Simulation summary

| formula | case | method | remark | result |
|---|---|---|---|---|
| OH-terminated amorphous SiO₂ (4.1 OH nm⁻²) | reaction O-H* + HfCl4 → O-HfCl3* + HCl at a full inhibitor layer of butanoic acid (bound by nPrCOOH + OH* → C4H7O2* + H2O; 3.4 per nm²), less one molecule per cell,, 1.45 nm² cell, gas at 10 Pa | transition-state theory on optB88-vdW//r2SCAN+rVV10 | not checked against measurements; an unconfirmed saddle; one patch of a glass that a learned potential made; the slab has a lower form; with estimated vibrations | Arrhenius activation energy referenced to the adsorbed state at 250 °C 0.59 eV; log10[k(250 °C)/s⁻¹] for the adsorbed precursor state reacting 7.4; log10(k_rev/s⁻¹) at 250 °C 12.8; log10 of the reaction probability at 250 °C 0.0 |
| clean W(110) surface | reaction [C4H10O3P]H* + Hf(OtBu)4 → [C4H10O3P]Hf(OtBu)3* + tBuOH (Hf(OtBu)4 = tetrakis(tert-butoxo)hafnium) at a full inhibitor layer of butylphosphonic acid (bound by BuPO3H2 → PC4H10O3* + ½ H2; 5.4 per nm²), less one molecule per cell,, 1.48 nm² cell, gas at 10 Pa | transition-state theory on rev-vdW-DF2//r2SCAN+rVV10 | not checked against measurements; a higher saddle may lie on the way; an inhibitor lifts off the surface, over an unknown barrier; an unconfirmed saddle; the reference layer relaxed to a lower form; with estimated vibrations | Arrhenius activation energy referenced to the adsorbed state at 250 °C 0.91 eV; log10[k(250 °C)/s⁻¹] for the adsorbed precursor state reacting 0.9; log10 of the reaction probability at 250 °C -14.4 |
| amorphous Si₃N₄ surface with 4.3 NH₂ nm⁻² and 4.3 NH nm⁻² | reaction N-H* + MoO2Cl2 → N-MoO2Cl* + HCl at a full inhibitor layer of benzenethiol (bound by PhSH + NH2* → C6H5S* + NH3; 3.4 per nm²), less one molecule per cell,, 1.16 nm² cell, gas at 10 Pa | transition-state theory on ωB97M-V//r2SCAN+rVV10 | not checked against measurements; its edge-sharing tetrahedra may be unusually reactive; one patch of a glass that a learned potential made; the slab has a lower form; with estimated vibrations | Arrhenius activation energy referenced to the adsorbed state at 400 °C 1.50 eV; log10[k(400 °C)/s⁻¹] for the adsorbed precursor state reacting 2.0; log10 of the reaction probability at 400 °C -7.5 |
| OH-terminated amorphous Al₂O₃ (7.2 OH nm⁻²) | reaction OH* + FC6H4NH2 → C6H5FN* + H2O, 1.11 nm² cell, gas at 10 Pa | transition-state theory on ωB97M-V//r2SCAN+rVV10 | r2SCAN+rVV10 missed its lab check on sticking probabilities; one patch of a glass that a learned potential made; the slab has a lower form | Arrhenius activation energy referenced to the adsorbed state at 250 °C 1.57 eV; log10[k(250 °C)/s⁻¹] for the adsorbed precursor state reacting -2.7; log10(k_rev/s⁻¹) at 250 °C 7.6; log10 of the reaction probability at 250 °C -7.6 |
| clean Ru(0001) surface | reaction Hf(NMe2)4 → C8H23HfN4* + H* (by C-H scission; Hf(NMe2)4 = tetrakis(dimethylamido)hafnium) at a full inhibitor layer of 2,2,6,6-tetramethyl-3,5-heptanedione (enol) (bound by Hthd → C11H19O2* + ½ H2; 1.9 per nm²), 1.57 nm² cell, gas at 10 Pa | transition-state theory on rev-vdW-DF2//r2SCAN+rVV10 | not checked against measurements; with estimated vibrations | Arrhenius activation energy referenced to the adsorbed state at 250 °C 1.35 eV; log10[k(250 °C)/s⁻¹] for the adsorbed precursor state reacting -4.4; log10 of the reaction probability at 250 °C -19.2 |
| amorphous HfO2 with 6.7 OH per nm² | reaction O-H* + Hf(MeCp)2Me2 → O-Hf(MeCp)2Me* + CH4 (Hf(MeCp)2Me2 = dimethylbis(methylcyclopentadienyl)hafnium), 1.19 nm² cell, gas at 10 Pa | transition-state theory on rev-vdW-DF2//r2SCAN+rVV10 | this method missed its lab check on sticking probabilities; a higher saddle may lie on the way; an approximate top, which may be no true saddle; crowded by its periodic images; one patch of a glass that a learned potential made | Arrhenius activation energy referenced to the adsorbed state at 250 °C 0.81 eV; log10[k(250 °C)/s⁻¹] for the adsorbed precursor state reacting 3.3 |
| TiN(111) with a full monolayer of O at the next-layer N lattice sites and 1/3 ML H bonded to O | reaction OH* + EtOH → OEt* + H2O (EtOH = ethanol), 0.93 nm² cell, gas at 10 Pa | transition-state theory on r2SCAN+rVV10 | this method missed its lab check on sticking probabilities | Arrhenius activation energy referenced to the adsorbed state at 250 °C 2.26 eV; log10 A (s⁻¹), reaction from the adsorbed state, 250 °C 12.2; log10[k(250 °C)/s⁻¹] for the adsorbed precursor state reacting -9.5; log10(k_rev/s⁻¹) at 250 °C -11.2; log10 of the reaction probability at 250 °C -19.5 |